Computed values

Crystal & Case & Theory & Remark & Result \\
\hline
oxygen vacancy with incorporated sulfur near the interface between amorphous SiO$_2$ and the amorphous InGaZnO$_4$ beneath it & d$_{int}$ = 0.8 Å (in a-InGaZnO$_4$, from interface #1) & hybrid DFT (HSE06) & one site in one model; the glass itself may hold the carrier; includes a wider rearrangement of the stack; an unsure charge correction; this method missed its lab check & transition level above valence band of amorphous InGaZnO4 (+4/+2) 1.76 eV \\
O vacancy near the amorphous Al$_2$O$_3$/amorphous InGaZnO$_4$ interface & d$_{int}$ = 0.7 Å (in a-InGaZnO$_4$, from interface #2) & DFT (r2SCAN) & one site in one model; one charge is only metastable; a lower structure may be missing; the same calculation in HSE06 missed its lab check & transition level above valence band of amorphous InGaZnO4 (+2/+1) 3.18 eV \\